Computed values

| compound | space group | theory | remark | result |
|---|---|---|---|---|
| Pb5C4Ge | Cm | r²SCAN | - | formation energy 1.2 eV per atom |
| ScAl5N6 | P-4m2 | LDA | - | calculated Eg^dir 2.652 eV |
| Nb3Bi intermetallic | Pm-3n | PET-OMAD-S (machine-learned potential) | - | largest normal-mode wavenumber at the simulation cell's Brillouin-zone center 212.0 1/cm |
| MgZr2Au intermetallic | P4mm | PET-MAD-S 1.6 (machine-learned potential) | without LO-TO splitting | highest Γ-point phonon frequency 229 1/cm |